formula  space group  method  CBM deformation potential E_def [eV]
Cu₂BeSiS₄  I-42m, tetragonal  strained cells' levels (r²SCAN, without spin-orbit coupling)  1.6